Computed values

Formula & Symmetry & Case & Method & Remark & Result & expt. \\
\hline
Al$_2$PBr & R3m & - & HSE06@PBE & - & calculated E$_g$ (direct) 1.307 eV & - \\
ordered PdGe$_{0.125}$Si$_{0.875}$ & Pm & - & PET-OMat-S (machine-learned potential) & without LO-TO splitting & highest Γ-point phonon frequency 358 cm-1 & - \\
PdNi & R-3m & - & PBEsol & - & magnetic moment 0.54 Bohr magnetons per atom & - \\
BaCdAsF & P4/nmm & - & GW (G0W0 from PBE) & - & calculated E$_g$ (direct) 1.577 eV & - \\
10H-zinc(II) sulfide & - & (10$\bar{1}$0) plane strained biaxially by +0.8% & HSE06@PBE & - & calculated E$_g$ (direct) 3.321 eV & ZnS (sphalerite, F-43m): band gap 3.8 eV (p-type) \\
CuSnAl$_2$S$_5$ & P3m1 & at 4 GPa & r²SCAN+rVV10 & - & D(E) averaged from about 0.2 eV below to about 0.2 eV above E$_F$ 0.311 states/eV per atom & - \\
tungsten triselenide (WSe$_3$) & C2/m & - & PBEsol & - & average first-shell bond length around the Se site 2.472 Å & - \\
GaB$_5$N$_3$P$_3$ & Amm2 & - & PBE+D3(BJ) & without LO-TO splitting & highest Γ-point phonon frequency 1573 cm-1 & - \\
ScTi$_4$TaGa$_8$ & C2/m & [001] axis strained uniaxially by -3% & PBE & - & V/N 16.3 Å³ per atom & - \\
La$_3$YAl$_4$O$_{12}$ & Im$\bar{3}$m & at 6 GPa & PBEsol & - & calculated E$_g$ (direct) 3.366 eV & - \\
Ca$_2$BiNbO$_6$ & Pmm2 & - & HSE06@PBE & - & calculated bandgap energy 2.57 eV & - \\
ordered GeSe$_{0.5}$Te$_{0.5}$ & P4/mmm & at 2 GPa & PBEsol & - & softest optical mode frequency at q = 0 (negative if unstable) -90.04 cm-1 & - \\